First-principles data

Calculations on V4Mo3Cr2Sn (space group No. 8) with GGA-PBE yield a modulus of rigidity of 80 GPa and a Young's modulus of 211 GPa.